DFT results

Formula; Symmetry; Case; Functional; Remark; Result
NbAu3; Pmmn; -; DFT-r2SCAN; -; "electronic DOS in a window of about ±0.2 eV centered on the Fermi energy 0.354 states/eV per atom; G_Hill 60.04 GPa; E_Hill 162.3 GPa; Hill-averaged Poisson ratio 0.351; longitudinal wave speed cL in a polycrystal 4.003 km s⁻¹; polycrystalline transverse sound velocity 1.917 km s⁻¹"
In2SeS; P-6m2; -; r2SCAN+D3(BJ); -; calculated bandgap energy 1.00 eV
Mg-Nb-Cu compound MgNbCu2; Fm-3m; -; DFT (LDA); -; E_form 0.09 eV/atom
Mn-Pt-Pd-Ni compound MnPtPdNi; P2/m; -; r2SCAN+rVV10; -; "electronic DOS in a window of about ±0.2 eV centered on the Fermi energy 0.590 states/eV per atom; Fermi velocity averaged over the Fermi surface 4.898 10⁵ m/s; spin polarization ratio near the Fermi energy -44.32 %; maximum local spin moment 4.026 μB"
cesium gold carbide CsAuC2; P42/mmc; -; r2SCAN+D3(BJ); -; E_form 0.14 eV/atom
lanthanum bismuth oxide LaBiO4; C2/c; uniaxially strained by +1% along [010]; MACE-MPA-0 (machine-learned potential); -; "E(ε) − E(0) 0.524 meV/atom; σ (uniaxial, tension positive) 1.082 GPa"
tantalum molybdenum oxide Ta2MoO8; Cmm2; -; DFT-r2SCAN; -; cell volume per atom 13.9 Å3/atom
As1 Ir1 S1; Pmn21; -; PET-OMat-S (machine-learned potential); -; lowest zone-center optical phonon frequency (negative if imaginary) 116.8 cm^-1
O8 Si1 Sn1 Zr2; Imm2; -; rigid-ion Morse (force field); -; lowest zone-center optical phonon frequency (negative if imaginary) -83.00 cm^-1
cadmium(II) selenide; P63/mmc; initial space group C2/m; DFT (LDA); doubtful: it includes the strain energy of another functional's geometry; energy per atom referenced to the NiAs-type structure -15.97 meV/atom
antiperovskite Sc3InN; -; uniaxially strained by +1.5% along [001]; TPSS; -; "reflectance at 589 nm 50.73 %; refractive index n (λ = 589 nm) 4.029; imaginary part of the refractive index at 589 nm 2.723; refractive index n (λ = 193 nm) 1.123; imaginary part of the refractive index at 193 nm 1.995"
Ti3GaC; Pm-3m; -1.5% biaxial strain in the (001) plane; DFT-HSE06; -; "electronic DOS in a window of about ±0.2 eV centered on the Fermi energy 0.436 states/eV per atom; E(ε) − E(0) 8.419 meV/atom; avg. in-plane stress (+ = tension) -6.582 GPa"